DFT results

monoclinic Y2O3 (space group C2/m) by r2SCAN+rVV10 -> formation enthalpy -3.90 eV per atom [observed: Y2O3 (Ia-3): formation enthalpy -1907 kJ/mol (298 K)]
orthorhombic LaScO3 (space group Pnma) by r²SCAN -> formation enthalpy -3.83 eV per atom
Au (space group No. 167) by r2SCAN+rVV10 -> formation enthalpy 0.05 eV per atom
NaCaSiTe3 (space group C2/m) by r²SCAN -> formation enthalpy -1.02 eV per atom
ScIr3B (space group No. 221) by r²SCAN -> formation enthalpy -0.70 eV per atom
As15Te2S16Br15 (space group P1) by HSE06+D3 -> formation enthalpy -0.26 eV per atom
Cu5Zr12N18 (space group P-62m) by r²SCAN -> formation enthalpy -1.35 eV per atom
KRh3O6 (space group No. 187) by r²SCAN -> formation enthalpy -1.07 eV per atom
Y12Si24N43 (space group No. 35) by r²SCAN -> formation enthalpy -1.49 eV per atom
TiVO4 (space group No. 12) by r2SCAN+U+rVV10 -> formation enthalpy -2.87 eV per atom
Mg4MoZn5Sn6As16 (space group No. 81) by r2SCAN+rVV10 -> formation enthalpy -0.24 eV per atom
CsSi3BP4 (space group No. 57) by vdW-DF-cx -> formation enthalpy -0.32 eV per atom
Li4CaGd2Al2N6 (space group No. 12) by r²SCAN -> formation enthalpy -1.22 eV per atom
Sr5LaAlHf3Ge2O18 (space group No. 11) by r²SCAN -> formation enthalpy -3.25 eV per atom
BiGaO3 (space group No. 54) by r2SCAN+rVV10 -> formation enthalpy -1.73 eV per atom
Ca4SnSe2S3 (space group No. 129) by r²SCAN -> formation enthalpy -2.00 eV per atom
CaCdHf2O6 (space group No. 26) by r²SCAN -> formation enthalpy -3.21 eV per atom
ScVO4 (space group No. 63) by HSE06 -> formation enthalpy -3.01 eV per atom
Be2NiAl2GeO8 (space group No. 11) by r2SCAN+U -> formation enthalpy -2.68 eV per atom
Ba2Ta2O7 (space group No. 227) by r²SCAN -> formation enthalpy -3.15 eV per atom
YCuO3 (space group P63/mmc) by r2SCAN+U -> formation enthalpy -2.24 eV per atom
MgZnSiO4 (space group No. 74) by r²SCAN -> formation enthalpy -2.62 eV per atom
Co2Te2BrCl (space group No. 25) by r2SCAN+rVV10 -> formation enthalpy -0.37 eV per atom
CaLaGa3O7 (space group No. 35) by r²SCAN -> formation enthalpy -2.66 eV per atom
Ca2AlNbO6 (space group No. 14) by HSE06 -> formation enthalpy -3.10 eV per atom
La5BiS9 (space group Cmc21) by r2SCAN+rVV10 -> formation enthalpy -2.18 eV per atom
BaSrCa5Bi2SiO6 (space group No. 38) by r²SCAN -> formation enthalpy -2.61 eV per atom
KYMgCdSe2S2 (space group No. 160) by r²SCAN -> formation enthalpy -1.64 eV per atom
In2GaTe3 (space group No. 12) by HSE06 -> formation enthalpy -0.44 eV per atom
TiCo2Ni (space group No. 123) by r²SCAN -> formation enthalpy -0.27 eV per atom
Ta3SiC2 (space group No. 194) by r²SCAN -> formation enthalpy -0.58 eV per atom
ZnNb4S8 (space group F-43m) by r²SCAN -> formation enthalpy -1.20 eV per atom